Calculated properties

formula & space group & system & theory & remark & surface energy relative to the bulk and H2 molecules [J/m²] \\
\hline
SnGe$_4$Si(100) slab & I-4m2 & 8.2 Å layer with hydrogen surface passivation & MS1 & doubtful: it includes the strain energy of another functional's geometry & 0.164 \\
SnGe$_2$(110) slab & Imma & 6.0 Å layer with hydrogen surface passivation & r2SCAN meta-GGA & - & 0.379 \\
ordered Sn$_{0.5}$Ge$_{0.5}$(10-10) slab & P6$_3$mc & 11.2 Å layer with hydrogen surface passivation & DFT-LDA & doubtful: it includes the strain energy of another functional's geometry & 0.339 \\
elemental silicon(311) slab & - & 16.4 Å layer with hydrogen surface passivation & N12 & - & 0.508 \\
SnGeSi$_4$(100) slab & I-4m2 & 6.0 Å layer with hydrogen surface passivation & r2SCAN meta-GGA & - & 0.196 \\
Ge$_5$Si(010) slab & P2$_1$/m & 6.0 Å layer with hydrogen surface passivation & SCAN & doubtful: it includes the strain energy of another functional's geometry & 0.320 \\
ordered Sn$_{0.25}$Ge$_{0.75}$(110) slab & Pmm2 & 10.6 Å layer with hydrogen surface passivation & HSE06 hybrid DFT & doubtful: it includes the strain energy of another functional's geometry & 0.409 \\
Sn$_3$Ge$_2$Si(100) slab & I-4m2 & 4.3 Å layer with hydrogen surface passivation & DFT (PBEsol) & - & 0.368 \\
Ge$_2$Si$_5$(001) slab & C2/m & 17.6 Å layer with hydrogen surface passivation & LAK & doubtful: it includes the strain energy of another functional's geometry & 0.062 \\
Ge$_2$Si(100) slab & P2$_1$ & 11.7 Å layer with hydrogen surface passivation & TPSS & doubtful: it includes the strain energy of another functional's geometry & 0.339 \\
ordered Sn$_{0.5}$Ge$_{0.25}$Si$_{0.25}$(10-10) slab & P-3m1 & 7.3 Å layer with hydrogen surface passivation & MACE-MPA-0 (machine-learned potential) & - & 0.125 \\
ordered Si$_{0.5}$Sn$_{0.5}$(001) slab & I2$_1$3 & 10.7 Å layer with hydrogen surface passivation & PET-MAD-S 1.6 (machine-learned potential) & - & 0.132 \\
ordered Sn$_{0.2}$Ge$_{0.4}$Si$_{0.4}$(110) slab & C2/m & 8.0 Å layer with hydrogen surface passivation & r2SCAN meta-GGA & - & 0.327 \\
Sn$_3$Ge$_4$(001) slab & C2/m & 12.8 Å layer with hydrogen surface passivation & DFT-LDA & doubtful: it includes the strain energy of another functional's geometry & 0.224 \\
GeSi$_5$(10-11) slab & R32 & 11.1 Å layer with hydrogen surface passivation & DFT-LDA & - & 0.056 \\
GeSi3 & Pmmn & (001) surface, 21.9 Å film, hydrogen-capped & DFT-LDA & doubtful: the cell isn't fully relaxed & 0.461 \\
SnGe$_5$(100) slab & Cmc2$_1$ & 12.3 Å layer with hydrogen surface passivation & DFT-LDA & doubtful: it includes the strain energy of another functional's geometry & 0.332 \\
SnSi$_2$Ge$_3$(010) slab & Cmc2$_1$ & 10.5 Å layer with hydrogen surface passivation & DFT-LDA & doubtful: it includes the strain energy of another functional's geometry & 0.065 \\